Simulation summary

| crystal | symmetry | system | method | computed lowest direct bandgap [eV] | experiment |
|---|---|---|---|---|---|
| CdS | R3m | (11-20) surface, 8.2 Å film | DFT-PBEsol | 1.760 | bulk CdS (wurtzite, P63mc): band gap = 2.42 eV (at Γ) |
| Ca3STe2 | No. 164 | - | DFT-HSE06 | 3.229 | - |
| Rb2MgCl2I2 | I4/mmm | (100) surface, 10.2 Å film | HISS+SOC | 4.519 | - |
| Mg4SeTe3 | R3m | (11-20) surface, 8.9 Å film | PBEsol+D3(BJ) | 2.635 | - |